Calculated properties

Mn₂TiO₄ (manganese orthotitanate) in I4̄2d, No. 122
functional: r2SCAN+U
theoretical E_g^dir: 3.06 eV

In3 Li1 P2 Te2 in P4̄m2, No. 115
functional: HSEsol
theoretical E_g^dir: 1.52 eV
density: 4.93 g cm⁻³
E_hull (compound itself excluded from the hull): 19 meV per atom

Al2 Cd1 Hf1 S6 in P3̄m1, No. 164
functional: HSE
theoretical E_g^dir: 1.04 eV

Na2AgHgF7 in Imma
functional: HSE
theoretical E_g^dir: 2.33 eV
density: 4.94 g cm⁻³